DFT results

Cd2SnGeP4 (I-4), (100) surface, 8.7 Å film | PET-MAD-S 1.6 (machine-learned potential) | surface energy γ: 0.83 J/m2